DFT results

At the DD-PBE0 on HSE06 geometries level, the Zn-Zn pair (Zn<sub>In</sub>–Zn<sub>In</sub>) in bixbyite In<sub>2</sub>O<sub>3</sub> (Ia-3, #206) (charge -1, spin 1/2, on the In site with 6 O at a mean 2.18 Å and the In site with 6 O at a mean 2.19 Å, about C1 symmetry, nucleus: In with 6 O at 2.15 to 2.26 Å, 4.06 Å from the atom with the most spin) (remark: this charge is never the stable one) shows a ¹¹⁵In nuclear quadrupole coupling constant of -121 MHz and a site spin magnetisation (Voronoi-cell integration) of -0.001 electrons.
At the r²SCAN on HSE06 geometries level, the F-W pair (F<sub>i</sub>–W<sub>In</sub>) in ZnGaInO<sub>4</sub> (P2/m, #10) (Ga and Zn ordered in rows, charge +1, spin 1/2, on the In site with 6 O at a mean 2.19 Å, about Cs symmetry, nucleus: In with 6 O at 2.12 to 2.32 Å, 3.32 Å from the atom with the most spin, mean of 2 alike) (remark: sensitive to the k-mesh; the sign means little, as η is near 1) shows a ¹¹⁵In nuclear quadrupole coupling constant of 177 MHz.
At the r²SCAN on HSE06 geometries level, the Zn-In pair (Zn<sub>Ga</sub>–In<sub>Ga</sub>) in β-Ga<sub>2</sub>O<sub>3</sub> (charge 0, spin 1/2, on the Ga site with 4 O at a mean 1.84 Å and the Ga site with 6 O at a mean 2.00 Å, about Cs symmetry, nucleus: In with 6 O at 2.07 to 2.20 Å, part of the defect, 3.7 Å from the atom with the most spin) shows a ¹¹⁵In nuclear quadrupole coupling constant of 116 MHz and a site spin magnetisation (Voronoi-cell integration) of 0.000 electrons.
At the r²SCAN on HSE06 geometries level, the Mn-In pair (Mn<sub>Ga</sub>–In<sub>Ga</sub>) in wurtzite GaN (P6<sub>3</sub>mc, #186) (charge -1, spin 5/2, about Cs symmetry, nucleus: In with 4 N at 2.08 to 2.11 Å, part of the defect, 3.21 Å from the atom with the most spin) shows a ¹¹⁵In nuclear quadrupole coupling constant of -70.5 MHz and a site spin magnetisation (Voronoi-cell integration) of 0.008 electrons.
According to DD-PBE0 on HSE06 geometries, the Ti-In pair (Ti<sub>Hf</sub>–In<sub>Hf</sub>) in monoclinic HfO<sub>2</sub> (P2<sub>1</sub>/c, #14) (charge 0, spin 1/2, about C1 symmetry, nucleus: In with 7 O at 2.10 to 2.40 Å, part of the defect, 2.34 Å from the atom with the most spin) (remark: a lower, rearranged state exists) has a ¹¹⁵In nuclear quadrupole coupling constant of 129 MHz and a site spin magnetisation (Voronoi-cell integration) of -0.003 electrons.